Simulation summary

tetragonal BiCo3 [I4/mmm]
functional: r2SCAN meta-GGA
calculated density: 11.24 g/cm³
mean distance to the closest neighbouring atom: 2.708 Å
lattice parameter a: 3.889 Å
unit-cell edge length c: 7.539 Å
mean distance between the cobalt site and the 12 closest atoms: 2.722 Å